Relaxed structures from a DFT study of interstitial Pt in In4AsP3 (P-43m)

They can include metastable forms and reference structures, such as a clean host or a free molecule. Learned potentials proposed many of the starting structures, and made any amorphous part.

A periodic cell (As6In24P18Pt, charge +4), relaxed in r2SCAN+rVV10:
49
Lattice="-5.9341 -5.9341 5.9341 -5.9341 5.9341 5.9341 -5.9341 0 -11.8683" pbc="T T T"
In -7.488 1.433 -7.442
As -5.891 0.025 -5.975
P -8.963 2.912 -5.991
As -11.85 -0.078 -5.927
P -8.798 -2.983 -5.82
In -10.35 1.431 -4.457
In -10.728 -4.433 -4.442
In -7.342 -1.427 -4.346
P -2.965 -0.01 -2.986
P -11.828 2.969 -3.042
P -11.992 -2.914 -2.924
P -5.865 -2.887 -2.899
P -8.887 0.042 -2.931
In -13.399 1.463 -1.796
In -10.309 -1.572 -1.6
In -7.394 1.492 -1.453
In -10.402 4.337 -1.469
In -7.38 -4.303 -1.44
In -4.353 -1.463 -1.45
P -8.935 -2.914 0.038
As -5.901 -0.009 0.025
P -8.837 2.997 -0.014
As -11.819 0.12 0.121
Pt -13.944 0.951 0.946
In -10.328 -4.443 1.51
In -13.383 -1.798 1.478
In -7.429 -1.465 1.517
In -4.44 1.508 1.533
In -7.407 4.446 1.538
In -10.241 1.633 1.63
P -5.98 -3.03 2.922
P -14.743 0.123 2.941
P -11.818 -2.988 2.997
P -2.973 -0.057 2.961
P -8.857 0.018 2.99
P -5.923 2.967 2.972
In -4.519 -1.545 4.311
In -7.52 -4.402 4.392
In -10.345 -1.451 4.425
In -7.378 1.502 4.434
P -8.958 -2.984 5.91
As -11.902 -0.005 5.909
P -8.882 2.919 5.918
As -6.043 5.882 5.858
In -7.519 -1.522 7.368
In -10.405 1.522 7.363
In -7.5 4.389 7.422
P -8.99 -0.032 8.811
In -10.375 -1.495 10.347

A periodic cell (As6In24P18Pt, charge +2), relaxed in r2SCAN+rVV10 with forces of up to 0.25 eV/Å left:
49
Lattice="-5.9341 -5.9341 5.9341 -5.9341 5.9341 5.9341 -5.9341 0 -11.8683" pbc="T T T"
P -8.914 -0.034 -8.883
In -7.47 1.509 -7.46
As -5.863 0.056 -5.991
P -8.895 2.964 -5.951
P -8.863 -3.107 -5.924
As -11.879 0.006 -5.888
In -7.59 -1.225 -4.607
In -10.585 -4.43 -4.483
In -10.373 1.562 -4.442
Pt -7.745 -3.803 -3.846
P -11.907 -2.958 -2.964
P -14.821 -0.019 -2.976
P -2.971 -0.03 -2.99
P -8.934 0.076 -2.957
P -11.897 2.986 -3.01
In -10.292 -1.571 -1.571
In -13.296 1.439 -1.558
In -10.394 4.428 -1.573
In -4.421 -1.477 -1.483
In -7.408 1.525 -1.515
In -7.506 -4.549 -1.24
As -11.781 -0.053 -0.066
P -8.871 3.022 -0.074
As -5.947 -0.01 0
P -8.903 -2.95 0.063
In -13.305 -1.538 1.437
In -10.216 1.423 1.403
In -7.379 -1.532 1.547
In -1.572 -1.527 1.493
In -4.434 1.488 1.508
In -7.431 4.4 1.512
In -10.354 -4.411 1.552
P -14.751 0.034 2.868
P -11.728 2.833 2.927
P -11.857 -2.961 2.966
P -5.915 -3.033 2.999
P -8.838 -0.02 2.966
P -5.928 2.947 2.957
In -7.461 -4.469 4.432
In -10.308 -1.534 4.388
In -4.499 -1.476 4.438
In -7.413 1.5 4.429
P -8.901 -3 5.927
P -8.923 2.936 5.907
As -5.973 5.835 5.888
As -11.775 -0.066 5.973
In -7.472 -1.523 7.424
In -10.324 1.503 7.463
In -10.335 -1.535 10.321

A periodic cell (As6In24P18Pt, charge +2, atomic moments summing to 1.2 μB), relaxed in r2SCAN+rVV10:
49
Lattice="-5.9341 -5.9341 5.9341 -5.9341 5.9341 5.9341 -5.9341 0 -11.8683" pbc="T T T"
In -7.486 1.498 -7.473
P -8.818 -3.037 -5.959
As -5.875 0.057 -6.002
P -8.897 2.952 -5.957
As -11.874 -0.002 -5.91
In -10.6 -4.44 -4.453
In -10.358 1.529 -4.452
In -7.423 -1.266 -4.44
Pt -7.937 -3.92 -3.923
P -11.922 -2.949 -2.958
P -2.97 -0.039 -2.987
P -11.844 2.993 -3.01
P -5.915 2.954 -2.97
P -8.92 0.056 -2.949
In -10.308 -1.561 -1.561
In -13.294 1.457 -1.58
In -4.418 -1.49 -1.468
In -7.412 1.522 -1.508
In -10.363 4.401 -1.506
In -7.424 -4.429 -1.267
As -11.799 -0.044 -0.063
As -5.952 -0.017 -0.001
P -8.859 2.986 -0.03
P -8.908 -2.937 0.065
In -13.299 -1.568 1.43
In -10.272 1.45 1.435
In -10.344 -4.43 1.541
In -4.425 1.482 1.498
In -7.422 4.402 1.518
In -7.406 -1.506 1.554
P -14.753 -0.022 2.881
P -11.834 2.897 2.879
P -5.92 -3.008 2.984
P -8.869 -0.002 2.975
P -2.975 -0.04 2.964
P -5.915 2.946 2.957
In -7.466 -4.447 4.409
In -10.322 -1.533 4.393
In -4.477 -1.488 4.432
In -7.414 1.503 4.42
P -8.903 -2.996 5.923
P -8.905 2.934 5.916
As -5.96 5.859 5.868
As -11.802 -0.06 5.959
In -7.474 -1.514 7.414
In -7.472 4.405 7.428
In -10.338 1.504 7.452
P -8.889 -0.009 8.886
In -10.322 -1.535 10.319

A periodic cell (As6In24P18Pt), relaxed in r2SCAN+rVV10:
49
Lattice="-5.9341 -5.9341 5.9341 -5.9341 5.9341 5.9341 -5.9341 0 -11.8683" pbc="T T T"
In -7.487 1.49 -7.491
P -8.939 -2.989 -6.011
As -5.911 0.032 -6.007
P -8.929 2.928 -5.965
As -11.853 -5.924 -5.923
In -7.431 -1.505 -4.624
In -10.396 1.462 -4.464
In -10.337 -4.404 -4.41
P -11.935 -2.986 -3.016
P -8.921 0.004 -2.971
P -2.961 -0.006 -2.969
P -11.886 2.928 -2.988
P -5.943 2.952 -2.986
Pt -7.93 -2.091 -2.064
In -13.421 1.482 -1.566
In -10.537 -1.511 -1.509
In -4.421 -1.514 -1.512
In -7.456 1.503 -1.524
In -10.382 4.367 -1.524
P -8.929 -2.96 0.009
As -11.946 0.017 0.009
As -5.945 -0.006 -0.006
P -8.91 2.952 -0.003
In -10.363 -4.451 1.508
In -13.402 -1.571 1.476
In -7.466 -1.514 1.501
In -10.367 1.471 1.481
In -4.446 1.495 1.496
In -7.462 4.4 1.518
P -5.96 -2.982 2.943
P -14.874 -0.084 2.926
P -2.988 -0.029 2.938
P -11.819 2.966 2.944
P -8.915 -0.004 2.967
P -5.945 2.951 2.967
In -7.433 -4.446 4.42
In -10.367 -1.531 4.401
In -4.464 -1.52 4.381
In -13.372 1.298 4.412
In -7.463 1.505 4.417
In -4.451 4.42 4.423
P -8.925 -3 5.9
As -5.968 -0.033 5.901
P -8.896 2.967 5.934
As -11.843 -0.053 5.964
In -7.491 -1.528 7.392
In -10.367 1.524 7.43
In -7.431 4.422 7.428
P -8.937 -0.033 8.863

A periodic cell (As6In24P18Pt, charge -2), relaxed in r2SCAN+rVV10 with forces of up to 0.16 eV/Å left:
49
Lattice="-5.9341 -5.9341 5.9341 -5.9341 5.9341 5.9341 -5.9341 0 -11.8683" pbc="T T T"
In -7.54 1.435 -7.502
P -8.912 -2.968 -6.163
As -5.851 0.05 -6.031
P -8.954 2.891 -5.994
As -11.658 -5.759 -5.751
In -7.419 -1.496 -4.7
In -13.282 4.488 -4.497
In -10.334 1.437 -4.409
In -9.901 -3.974 -3.983
P -12.107 -2.987 -3.025
P -11.905 2.895 -3.019
P -5.934 -2.924 -2.935
P -8.865 0.012 -2.939
P -2.918 -0.001 -2.936
Pt -8.389 -2.389 -2.425
In -13.431 1.445 -1.625
In -10.681 -1.531 -1.499
In -4.415 -1.508 -1.517
In -7.477 1.57 -1.55
In -10.389 4.263 -1.518
P -8.911 -2.937 -0.007
As -5.975 0.005 -0.03
As -11.965 0.058 0.057
P -8.899 2.946 0.064
In -10.269 -4.423 1.498
In -13.398 -1.662 1.451
In -7.495 -1.502 1.487
In -4.463 1.495 1.477
In -7.44 4.409 1.545
In -10.392 1.542 1.576
P -11.823 -3.003 2.921
P -6.001 -2.995 2.918
P -14.857 -0.258 2.94
P -3.016 -0.056 2.885
P -8.903 0.015 2.983
P -5.934 2.951 2.992
In -4.5 -1.532 4.317
In -10.357 -1.536 4.371
In -13.41 1.25 4.4
In -7.345 -4.517 4.489
In -7.446 1.496 4.452
In -4.508 4.467 4.489
P -8.946 -3.032 5.852
As -5.946 -0.051 5.921
P -8.866 2.999 5.944
As -11.819 -0.055 5.958
In -7.569 -1.532 7.345
In -10.357 1.551 7.425
P -8.982 -0.055 8.842

A periodic cell (As6In24P18Pt, charge -1, atomic moments summing to 0.5 μB), relaxed in r2SCAN+rVV10 with forces of up to 0.11 eV/Å left:
49
Lattice="-5.9341 -5.9341 5.9341 -5.9341 5.9341 5.9341 -5.9341 0 -11.8683" pbc="T T T"
In -7.532 1.458 -7.502
P -8.91 -2.942 -6.11
As -5.85 0.066 -6.044
P -8.955 2.904 -5.985
As -11.675 -5.767 -5.759
In -7.391 -1.466 -4.699
In -13.297 4.485 -4.501
In -10.372 1.439 -4.443
In -9.965 -4.029 -4.036
P -12.05 -2.953 -2.994
P -5.948 -2.946 -2.963
P -8.905 -0.018 -2.974
P -11.904 2.908 -3.019
P -5.927 2.919 -3.008
P -2.929 -0.019 -2.946
Pt -8.339 -2.378 -2.385
In -13.432 1.468 -1.604
In -10.657 -1.476 -1.469
In -4.438 -1.514 -1.52
In -7.475 1.501 -1.544
In -10.389 4.299 -1.533
P -8.928 -2.964 -0.026
As -5.964 -0.003 -0.013
P -8.905 2.935 0.02
As -11.979 0.073 0.07
In -10.294 -4.439 1.509
In -13.407 -1.634 1.457
In -7.488 -1.524 1.47
In -4.457 1.504 1.494
In -7.451 4.393 1.524
In -10.377 1.523 1.553
P -5.998 -3.003 2.92
P -3.008 -0.05 2.898
P -14.834 -0.189 2.961
P -8.911 -0.01 2.964
P -5.94 2.959 2.989
In -4.503 -1.528 4.325
In -10.362 -1.558 4.37
In -13.347 1.243 4.447
In -7.461 1.495 4.425
In -7.361 -4.518 4.484
In -4.503 4.473 4.485
P -8.938 -3.033 5.864
As -5.965 -0.046 5.901
P -8.876 2.993 5.927
As -11.786 -0.075 5.986
In -7.544 -1.531 7.351
In -10.335 1.551 7.44
P -8.957 -0.051 8.856

A periodic cell (As6In24P18Pt, charge +1, atomic moments summing to 0.6 μB), relaxed in r2SCAN+rVV10 with forces of up to 0.20 eV/Å left:
49
Lattice="-5.9341 -5.9341 5.9341 -5.9341 5.9341 5.9341 -5.9341 0 -11.8683" pbc="T T T"
In -7.488 1.47 -7.482
P -8.954 -3.004 -6.02
As -5.886 0.015 -6.011
P -8.923 2.908 -5.953
In -7.513 -1.448 -4.675
In -10.438 1.461 -4.488
In -10.362 -4.409 -4.429
In -13.359 4.419 -4.436
P -11.948 -2.999 -3.019
P -8.895 0.006 -2.952
P -2.964 0.019 -2.997
P -11.887 2.916 -2.98
P -5.954 2.969 -2.977
P -5.9 -2.96 -2.921
Pt -7.915 -2.084 -2.089
In -13.414 1.465 -1.561
In -10.569 -1.501 -1.55
In -4.381 -1.481 -1.484
In -7.429 1.514 -1.492
In -10.369 4.352 -1.542
P -8.873 -2.971 -0.019
As -17.792 -0.005 0.002
As -11.936 0.007 0.023
As -5.928 0 0.011
P -8.901 2.969 -0.001
In -10.4 -4.423 1.512
In -13.414 -1.573 1.48
In -7.446 -1.5 1.517
In -10.36 1.496 1.47
In -4.437 1.507 1.51
In -7.448 4.412 1.524
P -5.963 -2.99 2.942
P -14.892 -0.077 2.91
P -2.985 -0.034 2.937
P -8.924 0.008 2.958
P -5.945 2.953 2.971
In -7.433 -4.449 4.423
In -10.35 -1.532 4.396
In -4.464 -1.527 4.363
In -7.452 1.499 4.417
In -4.447 4.408 4.428
In -13.417 1.246 4.45
P -8.926 -3.006 5.897
As -5.973 -0.063 5.895
P -8.88 2.964 5.933
As -11.817 -0.055 5.963
In -7.511 -1.532 7.394
In -10.356 1.534 7.433
P -8.939 -0.034 8.87

A periodic cell (As6In24P18Pt, charge +3, atomic moments summing to 0.6 μB), relaxed in r2SCAN+rVV10:
49
Lattice="-5.9341 -5.9341 5.9341 -5.9341 5.9341 5.9341 -5.9341 0 -11.8683" pbc="T T T"
In -7.487 1.444 -7.439
As -5.911 0.022 -5.961
P -8.952 2.92 -5.983
As -11.85 -0.067 -5.926
P -8.818 -2.981 -5.838
In -10.686 -4.39 -4.471
In -10.344 1.442 -4.456
In -7.356 -1.447 -4.36
P -2.971 -0.012 -2.992
P -11.824 2.961 -3.029
P -11.97 -2.923 -2.919
P -5.878 -2.91 -2.913
P -8.877 0.035 -2.947
P -5.877 2.939 -2.934
In -13.426 1.511 -1.754
In -10.326 -1.528 -1.587
In -4.373 -1.472 -1.465
In -7.406 1.498 -1.459
In -10.402 4.386 -1.491
In -7.392 -4.326 -1.447
As -0.096 -0.041 -0.061
P -8.937 -2.914 0.018
As -5.909 -0.005 0.023
P -8.859 3.004 -0.025
As -11.802 0.073 0.098
Pt -13.947 0.91 0.95
In -10.329 -4.439 1.497
In -13.373 -1.772 1.496
In -7.433 -1.48 1.512
In -4.438 1.505 1.533
In -7.413 4.435 1.528
In -10.257 1.61 1.602
P -5.976 -3.03 2.927
P -2.971 -0.057 2.965
P -8.857 0.018 2.984
P -14.754 0.081 2.965
P -5.921 2.971 2.977
In -4.516 -1.547 4.326
In -7.518 -4.415 4.394
In -10.34 -1.456 4.427
In -7.386 1.503 4.437
P -8.946 -2.981 5.918
As -11.897 -0.008 5.912
P -8.887 2.931 5.92
In -7.501 -1.52 7.385
In -10.396 1.512 7.371
In -7.487 4.388 7.427
P -8.971 -0.023 8.825
In -10.368 -1.488 10.354

A periodic cell (As6In24P18Pt, charge +2), relaxed in r2SCAN+rVV10 with forces of up to 0.16 eV/Å left:
49
Lattice="-5.9341 -5.9341 5.9341 -5.9341 5.9341 5.9341 -5.9341 0 -11.8683" pbc="T T T"
In -7.324 -1.179 -10.199
P -8.951 0.115 -8.838
In -7.386 1.55 -7.408
As -5.905 -0.046 -5.995
P -8.9 -2.911 -5.946
P -8.861 2.983 -5.927
As -11.903 0.052 -5.784
In -7.378 -1.529 -4.454
In -10.348 -4.359 -4.45
In -10.093 1.447 -4.384
P -11.916 2.787 -3.079
P -11.869 -2.953 -2.978
P -2.95 0.011 -3.008
P -5.923 2.95 -2.997
P -8.792 -0.09 -2.917
In -4.461 -1.45 -1.617
In -10.318 4.436 -1.608
In -7.467 -4.426 -1.53
In -10.374 -1.51 -1.513
In -13.461 1.461 -1.494
In -7.381 1.49 -1.512
P -8.922 2.924 -0.08
P -8.915 -2.977 -0.031
As -11.881 0.002 -0.035
As -5.903 -0.024 0.011
In -10.381 1.511 1.446
In -4.42 1.551 1.444
In -7.506 4.409 1.434
In -10.355 -4.439 1.466
In -13.337 -1.492 1.504
In -7.468 -1.524 1.456
P -14.829 0.025 2.894
P -8.963 -0.037 2.895
P -11.856 2.929 2.944
P -5.943 2.984 2.882
P -6.003 -2.901 3.017
In -7.349 1.371 4.163
In -7.492 -4.4 4.428
In -10.394 -1.51 4.417
In -4.413 -1.479 4.408
In -4.505 4.345 4.483
As -5.903 -5.847 5.896
P -8.908 -2.926 5.917
As -11.922 -0.016 5.906
P -9.16 2.903 5.969
Pt -7.205 2.244 6.719
In -7.521 -1.514 7.518
In -10.534 1.425 7.56
P -9.011 -0.051 8.968

A periodic cell (As6In24P18Pt, charge +2), relaxed in r2SCAN+rVV10 with forces of up to 0.21 eV/Å left:
49
Lattice="-5.9341 -5.9341 5.9341 -5.9341 5.9341 5.9341 -5.9341 0 -11.8683" pbc="T T T"
P -8.822 0.01 -8.954
In -7.386 1.474 -7.42
In -10.106 -1.347 -7.295
P -8.92 2.885 -5.958
P -8.823 -2.969 -5.889
As -5.899 -0.032 -5.932
As -11.838 5.861 -5.871
In -10.36 -4.394 -4.451
In -7.365 -1.522 -4.39
In -10.28 1.457 -4.351
In -13.349 4.333 -4.426
In -13.398 -1.511 -4.216
P -3.032 -0.077 -3.051
P -11.87 2.889 -2.972
P -5.956 2.967 -2.991
P -11.837 -2.991 -2.937
P -8.868 -0.07 -2.944
P -14.901 -0.001 -2.885
In -7.473 -4.465 -1.541
In -10.369 -1.511 -1.481
In -4.464 -1.546 -1.518
In -13.364 1.477 -1.487
In -7.444 1.515 -1.533
In -10.36 4.407 -1.547
P -8.902 -2.984 -0.039
As -11.899 -0.039 0.001
As -5.873 0.055 -0.035
P -8.919 2.945 -0.046
In -7.506 -1.429 1.385
In -10.374 -4.394 1.483
In -13.422 -1.536 1.489
In -10.402 1.521 1.453
In -4.394 1.524 1.532
In -7.449 4.381 1.45
P -5.976 -2.929 2.792
P -14.867 -0.013 2.927
P -8.95 0.02 2.89
P -5.941 2.959 2.94
P -11.868 2.919 2.984
In -7.504 1.516 4.336
In -10.411 -1.465 4.361
In -7.568 -4.763 4.501
In -4.464 4.357 4.454
Pt -6.727 -2.221 4.748
P -8.845 -2.877 5.844
As -11.892 0.006 5.934
As -6.081 -0.02 5.929
P -8.9 2.965 5.906
In -10.29 1.452 7.387

A periodic cell (As6In24P18Pt, charge +1, atomic moments summing to 0.6 μB), relaxed in r2SCAN+rVV10 with forces of up to 0.25 eV/Å left:
49
Lattice="-5.9341 -5.9341 5.9341 -5.9341 5.9341 5.9341 -5.9341 0 -11.8683" pbc="T T T"
In -7.396 -1.407 -10.328
P -8.904 0.064 -8.881
In -7.471 1.579 -7.428
In -10.382 4.455 -7.397
As -5.975 0.039 -5.952
P -8.95 -2.918 -5.949
P -8.926 3.008 -5.902
In -7.495 -1.459 -4.474
In -10.36 -4.388 -4.418
In -10.407 1.557 -4.427
P -11.893 -2.947 -2.985
P -6.001 -2.927 -3.031
P -8.968 0.009 -2.999
P -2.958 0.057 -3.033
P -11.865 3.032 -2.951
P -5.972 2.974 -2.969
P -14.784 -0.025 -2.91
In -4.545 -1.361 -1.701
In -7.57 1.554 -1.575
In -7.459 -4.341 -1.496
In -10.436 -1.465 -1.533
In -13.39 1.599 -1.502
In -10.368 4.495 -1.501
P -8.983 -2.928 -0.029
As -11.924 0.033 -0.018
As -5.974 0.122 0.015
P -8.95 2.99 0.002
Pt -4.91 -2.155 0.859
In -10.42 -4.395 1.481
In -13.405 -1.462 1.523
In -7.604 -1.448 1.472
In -10.424 1.533 1.476
In -4.414 1.575 1.536
In -7.459 4.411 1.485
P -5.927 -2.895 2.959
P -14.838 0.056 2.984
P -8.98 0.051 2.97
P -5.945 3.022 2.977
In -7.506 -4.374 4.409
In -10.407 -1.502 4.414
In -4.45 -1.427 4.441
In -7.473 1.538 4.371
As -5.943 -5.84 5.903
P -8.928 -2.912 5.924
As -11.937 -0.015 5.893
As -5.986 0.073 5.928
P -8.836 3.047 5.967
In -7.431 -1.49 7.419
In -10.417 1.263 7.532

A periodic cell (As6In24P18Pt), relaxed in r2SCAN+rVV10 with forces of up to 0.13 eV/Å left:
49
Lattice="-5.9341 -5.9341 5.9341 -5.9341 5.9341 5.9341 -5.9341 0 -11.8683" pbc="T T T"
In -7.478 1.498 -7.48
P -8.845 -2.922 -5.967
As -5.93 0.05 -5.953
P -8.904 2.981 -5.962
Pt -10.887 -2.262 -4.954
In -10.322 -4.703 -4.386
In -7.431 -1.464 -4.446
In -10.365 1.543 -4.441
P -5.933 -2.92 -2.975
P -8.912 0.03 -2.978
P -2.948 0.041 -2.962
P -11.878 2.987 -2.977
P -11.903 -2.922 -2.925
In -13.409 1.51 -1.564
In -7.44 -4.365 -1.518
In -10.386 -1.464 -1.505
In -4.426 -1.463 -1.522
In -7.465 1.54 -1.529
In -10.389 4.416 -1.477
P -8.918 -2.935 -0.021
As -5.959 0.021 -0.034
As -11.896 0.056 -0.013
P -8.909 2.979 0.011
In -10.342 -4.409 1.496
In -13.349 -1.518 1.461
In -7.462 -1.479 1.471
In -10.39 1.538 1.503
In -4.457 1.529 1.455
In -7.458 4.464 1.493
P -11.872 -2.967 2.938
P -5.961 -2.938 2.915
P -8.936 0.008 2.93
P -2.974 0.03 2.893
P -5.952 2.975 2.919
P -14.765 -0.073 3.029
In -4.442 -1.458 4.315
In -7.416 -4.369 4.44
In -10.398 -1.486 4.387
In -7.5 1.545 4.356
In -4.441 4.399 4.388
P -8.947 -2.938 5.891
As -11.895 0.017 5.899
As -5.962 0.099 5.886
P -8.934 2.975 5.907
As -5.966 5.873 5.886
In -7.547 -1.45 7.399
In -10.404 1.526 7.4
In -7.462 4.401 7.415
P -8.964 0.03 8.878

A periodic cell (As6In24P18Pt), relaxed in r2SCAN+rVV10 with forces of up to 0.13 eV/Å left:
49
Lattice="-5.9341 -5.9341 5.9341 -5.9341 5.9341 5.9341 -5.9341 0 -11.8683" pbc="T T T"
In -7.431 -1.479 -10.331
P -8.884 0.023 -8.878
In -10.322 -1.467 -7.404
In -7.428 1.537 -7.436
P -8.879 -2.94 -5.906
As -11.842 0.044 -5.922
As -5.947 -0.009 -5.945
P -8.87 2.997 -5.923
In -10.347 -4.386 -4.401
In -7.43 -1.485 -4.388
In -13.339 -1.445 -4.403
In -10.337 1.553 -4.418
P -8.893 0.036 -2.964
P -11.846 2.997 -2.953
P -11.853 -2.935 -2.946
P -5.917 -2.935 -2.941
P -14.81 0.04 -2.94
P -2.961 0.01 -2.944
In -7.426 -4.389 -1.501
In -16.258 -1.483 -1.495
In -10.343 -1.462 -1.515
In -4.414 -1.477 -1.472
In -7.444 1.536 -1.489
In -13.348 1.55 -1.486
In -10.333 4.452 -1.502
P -8.872 -2.905 -0.021
As -17.753 -0.004 0.044
As -11.827 0.049 0.006
As -5.946 0.017 0.044
P -8.892 3.005 0.022
In -10.384 -4.371 1.372
In -13.361 -1.43 1.49
In -4.413 1.533 1.537
In -10.348 1.567 1.526
In -7.424 4.449 1.526
In -7.449 -1.49 1.561
P -11.923 -2.911 2.992
P -5.881 -2.909 2.99
P -14.821 0.039 2.987
P -8.863 0.09 2.976
P -5.908 3.011 2.988
Pt -9.95 -3.899 3.974
In -7.296 -4.415 4.442
In -7.404 1.569 4.449
In -10.334 -1.311 4.482
P -8.858 -2.957 5.997
As -11.876 0.078 5.999
P -8.875 3 5.959
In -10.32 1.561 7.477

A periodic cell (As6In24P18Pt, charge +2), relaxed in r2SCAN+rVV10 with forces of up to 0.15 eV/Å left:
49
Lattice="-5.9341 -5.9341 5.9341 -5.9341 5.9341 5.9341 -5.9341 0 -11.8683" pbc="T T T"
As -5.952 0.036 -11.757
In -7.455 -1.475 -10.279
P -8.9 0.033 -8.864
In -10.332 -1.479 -7.422
In -7.403 1.501 -7.43
In -10.452 4.278 -7.075
As -11.817 0.075 -5.972
P -8.921 -2.952 -5.887
As -5.947 -0.016 -5.891
P -8.825 2.891 -5.827
In -13.207 -1.598 -4.523
In -7.445 -1.522 -4.374
In -4.458 1.505 -4.4
In -10.29 -4.444 -4.343
In -10.339 1.467 -4.344
P -14.577 -0.016 -3.037
P -2.999 -0.004 -2.955
P -11.873 2.966 -2.966
P -11.805 -2.982 -2.926
P -8.878 -0.019 -2.911
In -10.336 -1.505 -1.463
In -4.473 -1.479 -1.501
In -7.417 1.509 -1.494
In -10.41 4.425 -1.484
In -7.502 -4.395 -1.426
In -13.344 1.597 -1.415
As -11.904 -0.034 0.014
As -5.933 0.017 0.027
P -9.005 2.878 -0.047
P -8.913 -2.948 0.09
In -7.451 -1.443 1.538
In -10.428 1.482 1.533
In -4.348 1.501 1.453
In -7.7 4.359 1.473
In -13.349 -1.512 1.584
P -5.875 3.068 2.809
P -11.838 -2.963 3.012
P -5.95 -2.892 2.995
P -8.887 0.073 2.982
P -11.882 2.928 3.036
P -14.81 -0.04 3.05
In -7.367 -4.493 4.365
In -10.261 -1.538 4.418
In -7.43 1.583 4.438
P -8.795 -3.015 5.88
P -8.861 3.055 5.917
As -11.846 -0.155 6.001
In -10.469 1.75 7.321
Pt -10.604 -0.795 8.21

A periodic cell (As6In24P18Pt, charge +2), relaxed in r2SCAN+rVV10 with forces of up to 0.22 eV/Å left:
49
Lattice="-5.9341 -5.9341 5.9341 -5.9341 5.9341 5.9341 -5.9341 0 -11.8683" pbc="T T T"
In -7.443 -1.47 -10.286
In -7.448 1.458 -7.411
In -10.429 4.182 -7.362
P -9.004 -2.997 -5.975
As -5.937 -0.066 -5.95
As -11.87 0.018 -5.919
P -8.846 2.922 -5.884
In -13.315 -1.563 -4.456
In -7.351 -1.565 -4.356
In -10.294 1.436 -4.429
In -10.331 -4.435 -4.249
P -8.872 -0.06 -2.969
P -2.979 0.009 -2.995
P -11.747 3.022 -3.036
P -11.896 -2.984 -2.911
In -7.409 -4.415 -1.462
In -10.323 -1.538 -1.507
In -4.416 -1.481 -1.523
In -7.411 1.504 -1.537
In -10.277 4.426 -1.474
In -13.026 1.694 -1.373
Pt -15.561 0.847 -1.129
P -8.907 -2.99 0.005
As -11.753 -0.011 0.049
As -5.934 -0.005 -0.026
P -8.843 2.952 0.007
In -10.389 -4.44 1.488
In -13.351 -1.474 1.495
In -7.465 -1.48 1.472
In -10.256 1.503 1.547
In -4.419 1.487 1.462
In -7.431 4.463 1.5
P -11.865 -2.961 2.94
P -5.966 -2.934 2.911
P -5.95 2.929 2.916
P -14.765 -0.004 3.01
P -8.864 -0.012 3.002
P -2.989 0.017 2.981
P -11.808 2.909 2.995
In -7.488 -4.378 4.353
In -10.362 -1.515 4.405
In -4.497 -1.481 4.381
In -7.442 1.511 4.439
As -5.938 -5.881 5.864
P -8.907 -2.957 5.931
As -11.835 -0.005 5.927
P -8.832 3.044 5.916
In -10.389 1.608 7.351
P -8.964 0.012 8.777

A periodic cell (As6In24P18Pt, charge +2, atomic moments summing to 1.2 μB), relaxed in r2SCAN+rVV10:
49
Lattice="-5.9341 -5.9341 5.9341 -5.9341 5.9341 5.9341 -5.9341 0 -11.8683" pbc="T T T"
As -5.936 0.036 -11.767
In -7.424 -1.499 -10.286
P -8.878 -0.002 -8.858
In -10.342 -1.475 -7.398
In -7.396 1.492 -7.431
In -10.309 4.413 -7.121
P -8.924 -2.956 -5.886
As -5.925 -0.018 -5.904
As -11.84 0.051 -5.932
P -8.811 2.906 -5.839
In -13.281 -1.554 -4.465
In -7.433 -1.51 -4.393
In -10.342 1.484 -4.364
In -10.326 -4.417 -4.343
P -14.782 -0.055 -3.014
P -11.834 -2.958 -2.919
P -8.877 -0.008 -2.926
P -3.003 0.016 -2.934
P -11.868 2.942 -2.945
In -7.512 -4.358 -1.48
In -10.341 -1.493 -1.472
In -4.463 -1.494 -1.495
In -7.408 1.505 -1.503
In -10.38 4.417 -1.485
In -13.391 1.559 -1.435
As -11.885 -0.007 0.008
As -5.928 0.008 0.018
P -8.921 2.92 -0.014
P -8.909 -2.942 0.069
In -10.381 -4.424 1.522
In -7.431 -1.466 1.529
In -10.39 1.496 1.525
In -4.337 1.46 1.47
In -7.63 4.439 1.498
In -13.327 -1.494 1.572
P -5.85 2.95 2.916
P -11.836 -2.965 3.002
P -5.942 -2.904 3.013
P -14.815 -0.023 3.026
P -8.878 0.044 2.969
P -11.867 2.949 3.002
In -7.378 -4.474 4.398
In -10.255 -1.556 4.403
In -7.458 1.53 4.466
P -8.815 -3.009 5.913
As -11.806 -0.043 5.899
P -8.864 3.036 5.93
In -10.372 1.718 7.443
Pt -10.893 -0.939 8.09
